DFT results

| crystal | space group | case | functional | remark | result |
|---|---|---|---|---|---|
| Sb impurity in Cu at 800 °C and −0.5 GPa | - | - | PBEsol barriers and modes in the five-frequency model | positive pressure is hydrostatic tension | log10 solute diff. coeff. (cm2/s) -10.13 |
| Au2CrO6 | Ccce | - | r²SCAN+U | - | crystallographic density D_x 7.21 g/cc |
| InAlI4 | I-4 | - | HSE06 hybrid DFT | - | theoretical E_g 3.68 eV |
| CuAlSiSe4 | I-4 | - | HSE06 hybrid DFT | - | theoretical E_g 2.17 eV |
| LiSrPd | P63/mmc | - | r2SCAN meta-GGA | - | crystallographic density D_x 4.62 g/cc; energy relative to the most stable decomposition products 43 meV atom⁻¹; E_coh per atom 2.87 eV atom⁻¹; electronic density of states at the Fermi level N(E_F) 0.48 per eV per atom |
| 20 µm thick 2H-C with a doping concentration of 4×10¹⁵ cm⁻³ | - | - | PBE bands corrected to HSE06 with PBE electron-phonon scattering, in energy-diffusion and device equations | - | BV 3650 V |
| LaIrSb | Pnma | (100) slab | r²SCAN+rVV10 | - | work function φ 2.37 eV |
| Pb2ZnF6 | Cmce | element: F, temperature: 800, vacancies: 2 | PET-MAD corrected by r²SCAN, by classical dynamics | - | log₁₀ D*(F) (value or upper bound, 800 K, 2% F vacancies, MD with a DFT-corrected MLIP) -5.84 cm²/s; log10 partial ionic conductivity of fluorine at 800 K with 2% of F sites unoccupied (DFT-corrected force-field MD, value or upper bound) -0.70 S/cm |
| ZrNiCuSi2 | P4/nmm | - | r2SCAN meta-GGA | - | net magnetic moment μ 0.00 μB per atom |
| Ir5Ga | P63/mcm | - | r2SCAN meta-GGA | - | atomic volume 14.2 Å3/atom |
| BaIrP | P213 | (210) slab | DFT (PBE) | - | work function φ 3.01 eV |
| NaBiCl6 | R-3 | - | DD-RSH-CAM with spin-orbit coupling | - | theoretical E_g^dir − E_g (DD-RSH-CAM) 0.00 eV |